Formula, Symmetry, Functional, Result
Ag2TeSe2S, Cc, r2SCAN+rVV10, per-axis rms displacement of Ag atoms from equilibrium at 298 K 0.181 angstrom; per-axis rms displacement of Te atoms from equilibrium at 298 K 0.125 angstrom; per-axis rms displacement of Se atoms from equilibrium at 298 K 0.134 angstrom; per-axis rms displacement of S atoms from equilibrium at 298 K 0.144 angstrom
EuIrSi3, #107, r2SCAN, per-axis rms displacement of Eu atoms from equilibrium at 298 K 0.074 angstrom; per-axis rms displacement of Ir atoms from equilibrium at 298 K 0.059 angstrom; per-axis rms displacement of Si atoms from equilibrium at 298 K 0.082 angstrom
NiInGaF6, #149, r2SCAN+U, per-axis rms displacement of Ni atoms from equilibrium at 298 K 0.113 angstrom; per-axis rms displacement of In atoms from equilibrium at 298 K 0.176 angstrom; per-axis rms displacement of Ga atoms from equilibrium at 298 K 0.110 angstrom; per-axis rms displacement of F atoms from equilibrium at 298 K 0.138 angstrom
Ti3VC4, #65, r2SCAN, per-axis rms displacement of Ti atoms from equilibrium at 298 K 0.051 angstrom; per-axis rms displacement of V atoms from equilibrium at 298 K 0.061 angstrom; per-axis rms displacement of C atoms from equilibrium at 298 K 0.057 angstrom
Cu3PtO6, R3, r2SCAN, per-axis rms displacement of Cu atoms from equilibrium at 298 K 0.066 angstrom; per-axis rms displacement of Pt atoms from equilibrium at 298 K 0.056 angstrom; per-axis rms displacement of O atoms from equilibrium at 298 K 0.076 angstrom
ordered Na0.5Li0.5PbBr3, #146, r2SCAN+rVV10, per-axis rms displacement of Na atoms from equilibrium at 298 K 0.175 angstrom; per-axis rms displacement of Li atoms from equilibrium at 298 K 0.211 angstrom; per-axis rms displacement of Pb atoms from equilibrium at 298 K 0.167 angstrom; per-axis rms displacement of Br atoms from equilibrium at 298 K 0.178 angstrom
Ga2Se2S, #9, r2SCAN, per-axis rms displacement of Ga atoms from equilibrium at 298 K 0.104 angstrom; per-axis rms displacement of Se atoms from equilibrium at 298 K 0.100 angstrom; per-axis rms displacement of S atoms from equilibrium at 298 K 0.123 angstrom
MgInAlF6, P312, r2SCAN, per-axis rms displacement of Mg atoms from equilibrium at 298 K 0.112 angstrom; per-axis rms displacement of In atoms from equilibrium at 298 K 0.179 angstrom; per-axis rms displacement of Al atoms from equilibrium at 298 K 0.106 angstrom; per-axis rms displacement of F atoms from equilibrium at 298 K 0.130 angstrom
Cu2MgMnS4, #121, r2SCAN, per-axis rms displacement of Cu atoms from equilibrium at 298 K 0.127 angstrom; per-axis rms displacement of Mg atoms from equilibrium at 298 K 0.127 angstrom; per-axis rms displacement of Mn atoms from equilibrium at 298 K 0.111 angstrom; per-axis rms displacement of S atoms from equilibrium at 298 K 0.115 angstrom
ZrP2Se6, R3, r2SCAN+rVV10, per-axis rms displacement of Zr atoms from equilibrium at 298 K 0.110 angstrom; per-axis rms displacement of P atoms from equilibrium at 298 K 0.105 angstrom; per-axis rms displacement of Se atoms from equilibrium at 298 K 0.124 angstrom
In2Te3, #44, r2SCAN+rVV10, per-axis rms displacement of In atoms from equilibrium at 298 K 0.141 angstrom; per-axis rms displacement of Te atoms from equilibrium at 298 K 0.144 angstrom
SnSO4, P-1, r2SCAN+rVV10, per-axis rms displacement of Sn atoms from equilibrium at 298 K 0.122 angstrom; per-axis rms displacement of S atoms from equilibrium at 298 K 0.104 angstrom; per-axis rms displacement of O atoms from equilibrium at 298 K 0.141 angstrom
Sr2MnHfS5, #36, r2SCAN, per-axis rms displacement of Sr atoms from equilibrium at 298 K 0.113 angstrom; per-axis rms displacement of Mn atoms from equilibrium at 298 K 0.115 angstrom; per-axis rms displacement of Hf atoms from equilibrium at 298 K 0.093 angstrom; per-axis rms displacement of S atoms from equilibrium at 298 K 0.097 angstrom
GeS, #156, r2SCAN+rVV10, per-axis rms displacement of Ge atoms from equilibrium at 298 K 0.132 angstrom; per-axis rms displacement of S atoms from equilibrium at 298 K 0.132 angstrom
Ba2InAlSe5, Cmc21, r2SCAN+rVV10, per-axis rms displacement of Ba atoms from equilibrium at 298 K 0.114 angstrom; per-axis rms displacement of In atoms from equilibrium at 298 K 0.125 angstrom; per-axis rms displacement of Al atoms from equilibrium at 298 K 0.110 angstrom; per-axis rms displacement of Se atoms from equilibrium at 298 K 0.117 angstrom
ordered ZnTe0.5Se0.5, #156, r2SCAN+rVV10, per-axis rms displacement of Zn atoms from equilibrium at 298 K 0.120 angstrom; per-axis rms displacement of Te atoms from equilibrium at 298 K 0.107 angstrom; per-axis rms displacement of Se atoms from equilibrium at 298 K 0.102 angstrom
ZnVO3F, P21/m, r2SCAN, per-axis rms displacement of Zn atoms from equilibrium at 298 K 0.099 angstrom; per-axis rms displacement of V atoms from equilibrium at 298 K 0.067 angstrom; per-axis rms displacement of O atoms from equilibrium at 298 K 0.093 angstrom; per-axis rms displacement of F atoms from equilibrium at 298 K 0.100 angstrom
wurtz-stannite AgCd2GaSe4, -, r2SCAN+rVV10, per-axis rms displacement of Ag atoms from equilibrium at 298 K 0.187 angstrom; per-axis rms displacement of Cd atoms from equilibrium at 298 K 0.149 angstrom; per-axis rms displacement of Ga atoms from equilibrium at 298 K 0.118 angstrom; per-axis rms displacement of Se atoms from equilibrium at 298 K 0.129 angstrom
AgCu2MnSe4, I-42m, r2SCAN, per-axis rms displacement of Ag atoms from equilibrium at 298 K 0.185 angstrom; per-axis rms displacement of Cu atoms from equilibrium at 298 K 0.159 angstrom; per-axis rms displacement of Mn atoms from equilibrium at 298 K 0.139 angstrom; per-axis rms displacement of Se atoms from equilibrium at 298 K 0.145 angstrom
GeAsSe, #52, r2SCAN+rVV10, per-axis rms displacement of Ge atoms from equilibrium at 298 K 0.109 angstrom; per-axis rms displacement of As atoms from equilibrium at 298 K 0.111 angstrom; per-axis rms displacement of Se atoms from equilibrium at 298 K 0.131 angstrom
Cu2CrSe4, #121, r2SCAN+rVV10, per-axis rms displacement of Cu atoms from equilibrium at 298 K 0.121 angstrom; per-axis rms displacement of Cr atoms from equilibrium at 298 K 0.090 angstrom; per-axis rms displacement of Se atoms from equilibrium at 298 K 0.115 angstrom
ZnInGeAs3, #8, r2SCAN+rVV10, per-axis rms displacement of Zn atoms from equilibrium at 298 K 0.113 angstrom; per-axis rms displacement of In atoms from equilibrium at 298 K 0.108 angstrom; per-axis rms displacement of Ge atoms from equilibrium at 298 K 0.094 angstrom; per-axis rms displacement of As atoms from equilibrium at 298 K 0.097 angstrom
TeOF2, #4, r2SCAN+rVV10, per-axis rms displacement of Te atoms from equilibrium at 298 K 0.109 angstrom; per-axis rms displacement of O atoms from equilibrium at 298 K 0.129 angstrom; per-axis rms displacement of F atoms from equilibrium at 298 K 0.157 angstrom
Al5As3Se3, Pmm2, r2SCAN, per-axis rms displacement of Al atoms from equilibrium at 298 K 0.097 angstrom; per-axis rms displacement of As atoms from equilibrium at 298 K 0.089 angstrom; per-axis rms displacement of Se atoms from equilibrium at 298 K 0.104 angstrom